| compound | case | theory | work function [eV] |
|---|---|---|---|
| Ti2CF2 MXene | free-standing 2D crystal, 3 monolayers | r²SCAN | 4.6 |